Computed values

[HSE] Sc5SnBi4 in I4/m, (110) surface, 6.6 Å film: density of states within about 0.2 eV of the Fermi level = 0.457 states/eV per atom
[r²SCAN] Mg4HfSnO8 in F-43m, neutral lithium interstitial (Li_i), supercell of 28 atoms: calculated widest gap near the Fermi level = 3.039 eV, calculated gap between filled and empty levels = 0.000 eV
[HSE] BaTi2Nb2O6 in P4/mmm, neutral vacancy on the titanium sublattice (V_Ti), 33-atom host supercell, chemical potentials taken from the elemental phases (remark: doubtful: it includes the strain energy of another functional's geometry): formation energy = 4.22 eV
[PET-OMAD-S (machine-learned potential)] Cu2ZnGeS2TeSe in P1: energy of mixing from Cu2ZnGeS2Te2 and Cu2ZnGeS2Se2 in the C2 structure = 6.209 meV/atom
[HSE12] La3Au2Si4 in C2/m, (0 0 1) slab, 8.3-Å-thick slab: density of states within about 0.2 eV of the Fermi level = 0.353 states/eV per atom
[GGA-PBEsol] Cd2Zn4SSe5 in Cm: volume = 23.7 Å³/atom
[PBEsol+DMFT] B2 RhAl in Pm-3m: largest lasting moment of a d shell in the paramagnet = 0.033 μB, largest instantaneous moment of a d shell = 1.120 μB
[r²SCAN] Au5AgGa in P4/mmm: lattice constant a = 4.206 Å, lattice constant c = 7.126 Å
[PBEsol+DMFT] Ta2NbSe3 in R32: calculated band gap = 0.00 eV
[r²SCAN] HfZr7Si8 in Cm: density = 6.157 g/cm³, mean distance to the nearest neighbour = 2.596 Å, lattice constant a = 10.60 Å, lattice constant b = 7.585 Å, lattice constant c = 6.986 Å, β of the conventional cell = 90.06 °
[r²SCAN+rVV10] Ni3In in P63/mmc, Pd substituting for Ni, 1 in 18 (remark: doubtful): net spin moment of the cell = 4.732 μB
[PET-OMat-S (machine-learned potential)] NbWMn4 in F-43m, Mo substituting for W, 1 in 4: substitution energy = 0.05 eV
[optB86b-vdW] MgTaIr2 in P4/mmm, (1 1 0) slab, 8.5-Å-thick slab (remark: doubtful: it includes the strain energy of another functional's geometry): surface energy = 2.44 J/m2
[GGA-PBEsol] Nb3MoAl2C2 in P3m1, V substituting for Nb (site 1 of 3), 1 in 12: density of states within about 0.4 eV of the Fermi level = 0.407 states/eV per atom
[r²SCAN] AgAuS2 in C2/m: volume = 21.1 Å³/atom
[LDA] Pb4O7Br in P1, middle pair (remark: doubtful: it includes the strain energy of another functional's geometry): interaction energy of the pair (negative for attraction) = -0.279 eV
[GGA-PBEsol] CeOBiS2 in P4/nmm, (1 0 0) slab, 4.0-Å-thick slab: mean distance to the nearest neighbour = 2.407 Å, distance between the film's outermost nuclei = 4.541 Å, shortest distance between two atoms = 2.217 Å
[OFR2] MgV2O6 in C2/c, (0 0 1) slab, 10.8-Å-thick slab: calculated smallest direct gap = 2.837 eV
[r²SCAN] ordered In0.25Ga0.75Se0.75S0.25, neutral gallium-on-indium antisite (Ga_In) in a sheet, supercell of 32 atoms: ionization potential = 6.13 eV
[HISS] Sr2LuNbO6 in P21/c, (010) surface, 5.8 Å film: ionization potential = 6.29 eV
[LDA] Mg2Hf2Ti in I4/mmm, (110) surface, 6.4 Å film (remark: doubtful: it includes the strain energy of another functional's geometry): surface energy = 1.77 J/m2
[r²SCAN] cubic Laves phase LaPt2, nickel dopant on a platinum site (Ni_Pt), 1/16 substitution: density of states within about 0.4 eV of the Fermi level = 0.493 states/eV per atom
[HSE] HfAgZn in I4mm, (1 1 0) slab, 10.8-Å-thick slab (remark: doubtful: it includes the strain energy of another functional's geometry): surface energy = 1.40 J/m2
[HSE] CdSn3Te4 in P4/mmm, (1 1 0) slab, 15.5-Å-thick slab (remark: doubtful: it includes the strain energy of another functional's geometry): surface energy = 0.16 J/m2